Computed values

DFT (PBEsol) gives Ag₃Zn₃Al [P6₃/m] a formation energy of -0.1 eV per atom.
SevenNet-0 (machine-learned potential) gives Co₆HfZr₂Si₆ [Fmmm] a formation energy of -0.8 eV per atom.